Simulation summary

- Ag1 K1 Se1 (P4/nmm), p-type conduction: r2SCAN+SOC (remark: The undoped crystal's own electrons and holes change the coefficient by 10 μV/K or more up to 10¹⁸ per cm³ at 900 K, and the second set's often at heavier doping and lower temperature too. Those values hang on the gap, and on giving electrons and holes the same relaxation time. r2SCAN usually makes a gap too narrow. HSE06 gives these bands a gap of 1.34 eV) peak τ-scaled power factor σS²/τ at room temperature under the constraint abs(S) ≥ 100 μV K⁻¹ 8.5 ×10¹⁰ W/(m K² s)
- Mg2 O1 S1 (Pmmn), n-type carriers: HSE06+SOC maximum S²σ/τ at room temperature 5.8 ×10¹⁰ W/(m K² s), maximum S²σ/τ at 600 K 17 ×10¹⁰ W/(m K² s), maximum S²σ/τ at 900 K 35 ×10¹⁰ W/(m K² s)